Cd5SSeTe3 (space group R3m), +1.6% uniaxial strain along [0001] by DD-r²SCANH -> calculated band gap 1.22 eV